Computed values

FeSi-type RuSi in P2₁3, cubic by DFT (r2SCAN) => atomic volume 13 Å3/atom
orthorhombic Mo₅B₆ in Cmmm, orthorhombic by DFT (PBEsol) => atomic volume 10 Å3/atom